First-principles data

Zn2GeSiAs4 in No. 121 | r²SCAN+rVV10 | net moment: 0.00 μB/atom
Mg3Hf5O13 in R-3 | DFT-r2SCAN | net moment: 0.00 μB/atom
RbCuAu4 in No. 187 | DFT-r2SCAN | net moment: 0.00 μB/atom
Co7Ge in C2/m | DFT-r2SCAN | net moment: 1.60 μB/atom
YSc2SbO7 in No. 63 | DFT-r2SCAN | net moment: 0.00 μB/atom
ordered CoSn1.75Ge0.25 in No. 38 | DFT-r2SCAN | net moment: 0.00 μB/atom
La7Cu8RhO16 in No. 2 | r²SCANh | net moment: 0.00 μB/atom
RhBiSb in P21/c | rev-vdW-DF2 | net moment: 0.00 μB/atom
ThPaC2 in No. 166 | r²SCAN+rVV10 | net moment: 0.00 μB/atom
Sr4Ti3GeO12 in No. 83 | HSEsol | net moment: 0.00 μB/atom
Bi2O2(SO3) in No. 1 | r²SCAN+rVV10 | net moment: 0.00 μB/atom
PbGd12In3O24 in No. 148 | DFT-r2SCAN (remark: the magnetic order is undecided) | net moment: 0.03 μB/atom